First-principles data

formula; system; theory; remark; result
Hf0.5Zr0.5O2(100) thin-film capacitor (tetragonal P42/nmc phase, W(110) electrodes, short-circuited); 8 cation planes thick, ordered alloy, clamped to the polar phase's lattice, pseudocubic indices, fourfold axis in the plane along the polar phase's long axis, bcc W strained to fit the film, abrupt single-domain model; r²SCAN+rVV10; not checked against measurements; magnitude of the film's internal electric field along the surface normal 0.1 MV/cm
polar Pca2_1 Hf0.5Zr0.5O2(111) slab between the (0001) faces of two ruthenium electrodes shorted together; 6 cation planes thick, ordered alloy, hcp Ru strained to fit the film, abrupt single-domain model, polarization counted from cubic fluorite, with 1 O removed for each outermost cation at its top interface, polarized away from the top interface; TASK on r²SCAN+rVV10 geometries; not checked against measurements; out-of-plane electric field in the film (negative when opposite to the polarization) 3.3 MV/cm